Calculated properties

r2SCAN run on Ca₈As₅Se in I4̄, tetragonal, neutral Cᵢ, 28-atom supercell finished: density of states within about 0.4 eV of the Fermi level = 0.180 states/eV per atom
r²SCAN+SOC run on Sc3GeS2 in P-3m1, Ta substituting for Sc (next to 6 S), 16.7% Ta finished: density of states within about 0.4 eV of the Fermi level = 0.429 states/eV per atom
r2SCAN run on SrIrRh2Ga4 in R-3m, neutral Ir vacancy, 32-atom cell finished: density of states within about 0.4 eV of the Fermi level = 0.367 states/eV per atom
HSE06 run on Ag₃In in C2/m, monoclinic, Cd_In, 1 in every 8 substituted finished: density of states within about 0.4 eV of the Fermi level = 0.269 states/eV per atom
HSEsol run on Y₄Au₃Zn in P4/mmm, tetragonal, neutral V_Zn, 32-atom supercell finished: density of states within about 0.4 eV of the Fermi level = 0.508 states/eV per atom
r2SCAN run on Hf₂Zr₂MoC₅ in R3m, rhombohedral, neutral Mo_Zr (site 2 of 2), 30-atom supercell finished: density of states within about 0.4 eV of the Fermi level = 0.265 states/eV per atom
HSE06 run on W₅AlN₆ in P3m1, trigonal, neutral W_Al, 48-atom supercell finished: density of states within about 0.4 eV of the Fermi level = 0.406 states/eV per atom
PBEsol run on Ag₉PdCu₆ in R3m, rhombohedral, pair arrangement: intermediate (remark: doubtful) finished: density of states within about 0.4 eV of the Fermi level = 0.265 states/eV per atom
HSE06 run on Sc₂CoGa in P4/mmm, tetragonal, neutral Sc_Co, 32-atom supercell finished: density of states within about 0.4 eV of the Fermi level = 0.394 states/eV per atom, spin polarisation near the Fermi level = 14.64 %, net spin moment of the cell = 6.807 μB, largest spin moment on one atom = 1.796 μB
WC run on Zr₈In₂C₃N₃ in P3̄m1, trigonal, neutral Zr_In, 48-atom supercell finished: density of states within about 0.4 eV of the Fermi level = 0.360 states/eV per atom
r2SCAN run on IrCuAl in I4mm, tetragonal finished: density of states within about 0.4 eV of the Fermi level = 0.320 states/eV per atom
HISS run on TiNi₄Cu in F4̄3m, cubic, Mo_Ti, 1 in every 4 substituted finished: density of states within about 0.4 eV of the Fermi level = 0.457 states/eV per atom